Calculated properties

According to rVV10, trigonal AlPSiS (space group P3m1) has a computed min. direct gap of 1.975 eV.

According to hybrid DFT (HSE06), tetragonal PtPd4InGe (platinum palladium indium germanide) (space group P4/mmm) has a density of states within about 0.4 eV of the Fermi energy of 0.277 states/eV per atom.

According to DFT (r2SCAN), monoclinic MgCdZnSeS2 (space group C2) has a directional harmonic mean hole mass ⟨1/m_h*⟩⁻¹ of 0.498 m_0.

At the DFT (r2SCAN) level, F substituting for O (site 1 of 4) in Cu3V2O8 (space group P21/c) (1 in 16) (remark: not the ground state) shows an a of 6.279 angstrom, a b-axis lattice constant of 7.998 angstrom, a c of 6.487 angstrom, a mean dopant-site bond length (CN = 3) of 2.094 angstrom and a volume change per atom of 2.541 %.

According to DFT (r2SCAN), Li(Zn) (site 5 of 7) in triclinic Mg-Hf-Zn compound MgHfZn11 (space group P-1) (1 in 22) has a density of states within about 0.4 eV of the Fermi energy of 0.231 states/eV per atom.

According to hybrid DFT (HSE06), neutral Br(Cl) in tetragonal Sr3AsClBr2 (space group P4/mmm) (28-atom cell, from the pure elements) (remark: doubtful: it includes the strain energy of another functional's geometry) has an E_f of 0.3 eV.

At the B3LYP level, Pt substituting for Be in BeO (space group P42/mnm) (6.25% Pt) (remark: doubtful) shows a computed largest gap near E_F of 2.424 eV. As measured, undoped BeO (P63mc) has a band gap of 10.59 eV (ground-state structure, not zinc-blende).

At the OFR2 level, cubic Fe-Co-In-Ga compound Fe4Co8InGa3 (space group Pm-3m) (remark: doubtful: it includes the strain energy of another functional's geometry) shows a ΔE_f of -0.2 eV per atom.

According to SevenNet-l3i5 (machine-learned potential), Ge(Si) in hexagonal CaAl2Si2 (calcium aluminum silicide) (space group P6_3/mmc) (1 in 12) has a substitutional energy of -0.3 eV.

At the r²SCAN+rVV10+SOC level, Sc3Au2Cu (space group P4/mmm) (remark: doubtful: it includes the strain energy of another functional's geometry) shows a ΔE_f of -0.7 eV per atom.

At the DFT (PBEsol) level, trigonal CsKSSe (space group P3m1) (remark: doubtful) shows a directional harmonic mean hole mass ⟨1/m_h*⟩⁻¹ of 1.829 m_0.

At the SevenNet-0 (machine-learned potential) level, hexagonal Zr12C6AsP2Se3 (space group P-62m) shows a ΔE_f of -1.2 eV per atom.

At the DFT (PBEsol) level, TiGaO3 (space group R3c) shows a density of states within about 0.4 eV of the Fermi energy of 0.533 states/eV per atom, a spin polarisation near the Fermi level of 91.02 %, a largest on-site spin moment of 0.657 μB and an alloy formation enthalpy from the R-3c parent compounds Ga2O3 and Ti2O3 of 129.6 meV per atom.

According to hybrid DFT (HSE06), cubic Ti-Ta-Nb-Ir compound TiTaNbIr (space group F-43m) has a density of states within about 0.4 eV of the Fermi energy of 0.730 states/eV per atom.

At the DFT (PBEsol) level, a neutral La vacancy in LaYCu2 (space group P4/mmm) (32-atom cell, from the pure elements) shows an E_f of 1.8 eV.

At the AM05 level, I(S) (site 1 of 2) in rhombohedral Sc8P3S4O (space group R-3m) (1 in 8) (remark: doubtful: it includes the strain energy of another functional's geometry) shows a substitutional energy of 2.0 eV.

According to N12-SX, the (11-20) surface of Mg4ZnSe5 (space group R3m) (4.1 Å film) (remark: doubtful: it includes the strain energy of another functional's geometry) has a surface energy per unit area of 0.4 J/m2.

According to hybrid DFT (HSE06), Ga(Al) (site 3 of 3) in tetragonal Ba-Sc-Al compound BaSc4Al5 (space group P4/mmm) (1 in 20) has a density of states within about 0.4 eV of the Fermi energy of 0.439 states/eV per atom.

According to MGGAC, the (101) surface plane of tetragonal CsRu2As2 (cesium ruthenium arsenide) (space group I4/mmm) (3.9 Å film) has a computed E_g of 0.0 eV.

At the DFT (PBEsol) level, neutral V(Zn) in tetragonal Mg-La-Zn compound MgLa4Zn (space group P4/mmm) (24-atom cell) shows a density of states within about 0.4 eV of the Fermi energy of 1.251 states/eV per atom.

At the MACE-MPA-0 (machine-learned potential) level, the (100) surface of AcOBr (space group P4/nmm) (10.7 Å film) shows a surface energy per unit area of 0.6 J/m2.

At the r²SCAN+SOC level, an orthorhombic Sr-Mg-Pt compound SrMg2Pt(001) slab (space group Cmcm) (4.1 Å film) shows a computed E_g of 0.0 eV.

According to DFT (PBEsol), neutral V(Fe) (site 1 of 4) in tetragonal Mn-Fe-Co compound MnFe9Co2 (space group P4/mmm) (24-atom cell) has a density of states within about 0.4 eV of the Fermi energy of 0.986 states/eV per atom, a spin polarisation near the Fermi level of 13.07 %, a total magnetic moment per cell of 47.49 μB and a largest on-site spin moment of 2.651 μB.

At the HISS level, a cubic Pd-In compound Pd3In(311) slab (space group Pm-3m) (6.0 Å film) (remark: doubtful: it includes the strain energy of another functional's geometry) shows a surface energy per unit area of 1.4 J/m2.

According to DFT (r2SCAN), tetragonal Pd-Au-Al compound Pd2AuAl (space group P4/mmm) has an a of 2.933 angstrom and a c of 7.029 angstrom.

At the PET-OMat-S (machine-learned potential) level, LaYFe2CGe2 (space group Cm) shows a lowest zone-center optical phonon frequency (negative if imaginary) of 100.5 cm-1.

According to DFT-LDA, the (101) surface of BaZnSe2 (space group P42/m) (12.8 Å film) (remark: doubtful: it includes the strain energy of another functional's geometry) has a surface energy per unit area of 0.5 J/m2.

At the r²SCAN+D4+SOC level, monoclinic La4SbAs2Te (space group P2/m) shows a density of states within about 0.4 eV of the Fermi energy of 0.310 states/eV per atom.

At the DFT (r2SCAN) level, a neutral Mo vacancy (next to 2 Mo and 6 Ta) in Ta2Mo5 (space group R-3m) (28-atom cell, Ta-rich) shows an E_f of 3.6 eV.

According to GAM, a (110) surface slab of Sc-Au-Ag compound ScAuAg (about 7 Å thick, with Cd for the outermost Ag) has a density of states within about 0.2 eV of the Fermi energy of 0.564 states/eV per atom.

According to mBEEF, Pd4Te (space group Fdd2) has a density of states within about 0.2 eV of the Fermi energy of 0.630 states/eV per atom.

According to DFT (r2SCAN), Sn(Ti) (site 1 of 6) in trigonal Ti2CN (space group P3m1) (1 in 24) has an a of 3.038 angstrom, a c of 14.91 angstrom, a mean dopant-site bond length (CN = 6) of 2.205 angstrom and a volume change per atom of 1.340 %.